PmTiSbO$_6$ in P312; DD-r2SCANH (remark: 4f levels left out); computed band gap: 5.62 eV
Zr5Ga3 in P63/mcm; r2SCAN+rVV10; computed band gap: 0.00 eV; vs experiment: band gap = 0 eV (D8_8 (Mn5Si3 type), a metal, no gap)
CuV2O6 in P-1; HSE06; computed band gap: 3.50 eV
MgCdO$_2$ in P3m1; HSE06; computed band gap: 2.26 eV
TlBiTe$_2$ in R$\bar{3}$m; HSE06 (remark: without spin-orbit coupling); computed band gap: 0.67 eV
BiNiO$_4$ in I4$_1$md; r2SCAN+U+rVV10; computed band gap: 0.23 eV
Bi$_4$As$_3$Se in Pm; r2SCAN+rVV10; computed band gap: 0.00 eV
Ca$_3$PtSb$_2$ in Pnma; r2SCAN+rVV10; computed band gap: 0.07 eV